NaLuHg2F6 in Cmcm | r2SCAN | E_f: -2.87 eV atom⁻¹
(NS2F2)(BF4) in Imm2 | r2SCAN+D4 | crystallographic density Dx: 2.22 g/cm3 | E_compound − E_competing phases: 110 meV/atom
CdBi4Te7 in No. 164 | r2SCAN+rVV10 (remark: the crystal is unstable) | exothermicity of the O2 uptake reaction: 3.81 eV per molecule
LiBiW2O8 in P2/c | r2SCANh | calculated band gap Eg: 3.28 eV
Au3Er in No. 221 | PBE | crystallographic density Dx: 15.54 g/cm3 | E_compound − E_competing phases: 167 meV/atom | density of states at the Fermi level: 0.49 per eV per atom
Sn3Ni5Sr in No. 63 | r2SCAN | crystallographic density Dx: 7.61 g/cm3 | cohesive energy per atom: 4.10 eV atom⁻¹ | density of states at the Fermi level: 0.56 per eV per atom
NiAgF3 in No. 167 | r2SCAN linear response, mean field | T_N^MFA (linear response): 307 K
potassium tin iodide (KSnI3) in No. 63 | r2SCAN | E_f: -1.00 eV atom⁻¹